{"compound": "R8 germanium", "system": "(11-20) facet, H-capped slab of thickness 17.5 Å", "method": "LDA", "electron work function [eV]": 4.4}